Calculated properties

[B2GP-PLYP-D3(BJ)//ωB97X-D3(BJ)] gas-phase dissociative ionization e⁻ + SnMe3(OSiH3) → SnMe2(OSiH3) + CH3⁺ + 2 e⁻ (remark: not checked against measurements): thermochemical threshold at 0 K = 12.67 eV
[r2SCAN-D4//ωB97X-D3(BJ)] dissociative electron ionisation of an isolated HfCl(OH)2 molecule into HfCl(OH)⁺, neutral OH and 2 outgoing electrons (remark: not checked against measurements): thermochemical threshold at 0 K = 12.58 eV
[ωB97M-V//ωB97X-D3(BJ)] gas-phase electron-impact dissociative ionization e + ZrCl(OH)2 → Zr(OH)2⁺ + Cl + 2e (remark: not checked against measurements): thermochemical threshold at 0 K = 11.56 eV
[PBE0-D3(BJ)//ωB97X-D3(BJ)] gas-phase dissociative ionization e⁻ + ZnMe2 → ZnMe + CH3⁺ + 2 e⁻ (remark: not checked against measurements): thermochemical threshold at 0 K = 13.04 eV
[ωB97M-V//ωB97X-D3(BJ)] gas-phase dissociative ionization e⁻ + AlMe2(hfac) → AlMe(hfac) + CH3⁺ + 2 e⁻, hfac: hexafluoroacetylacetonato (remark: not checked against measurements): thermochemical threshold at 0 K = 12.35 eV
[r2SCAN-D4//ωB97X-D3(BJ)] the gas-phase ion-pair formation e⁻ + TaF5(OMe2) → TaF5⁻ + Me2O⁺ + e⁻ (remark: not checked against measurements): thermochemical threshold at 0 K = 9.50 eV
[PBE0-D3(BJ)//ωB97X-D3(BJ)] gas-phase dissociative electron attachment e⁻ + SiH3(NEtMe) → SiH2(NEtMe) + H⁻ (remark: not checked against measurements): thermochemical threshold at 0 K = 2.98 eV
[CCSD(T)//ωB97X-D3(BJ)] the gas-phase ion-pair formation e⁻ + GeH(OH)3 → Ge(OH)3⁺ + H⁻ + e⁻ (remark: not checked against measurements): thermochemical threshold at 0 K = 10.50 eV
[ωB97M-V//ωB97X-D3(BJ)] the gas-phase dissociative ionization e⁻ + HC3N → NCC⁺ + CH + 2 e⁻, parent molecule: cyanoacetylene: thermochemical threshold at 0 K = 20.02 eV
[CCSD(T)//ωB97X-D3(BJ)] fragmentation of a free SnCl molecule into the Sn⁻ anion and atomic chlorine upon electron capture (remark: not checked against measurements): thermochemical threshold at 0 K = 2.57 eV
[PBE0-D3(BJ)//ωB97X-D3(BJ)] O⁻ production by DEA to gas-phase NbO2Cl with NbOCl as the neutral fragment (remark: not checked against measurements): thermochemical threshold at 0 K = 5.15 eV
[B2GP-PLYP-D3(BJ)//ωB97X-D3(BJ)] ion-pair production in the gas phase (e + Nb(SiH3)Cl4 → Nb(SiH3)Cl3⁺ + Cl⁻ + e) (remark: not checked against measurements): thermochemical threshold at 0 K = 7.45 eV